First-principles data

When Ce-substituted HfO2 with the tetragonal P42/nmc structure and an Ce cation fraction of 6.25% (stress-free, Hf30Ce2O64 SQS supercell, one configuration) is calculated with LDA (remark: not checked against measurements), the ε_∞ (mean) is 5.41.
When the reaction Ru(dmbd)(CO)3* → Ru(CH3C(CH)C(CH2)CH3)(CO)3* + H* on Ru(0001) precovered with 7.5 O per nm² (1.59 nm² cell, dmbd: 2,3-dimethylbutadiene) is calculated with RPBE//rev-vdW-DF2 (remark: it binds differently on the clean surface), the transition-state energy relative to that on the clean surface, both referenced to the gas phase is 1.97 eV.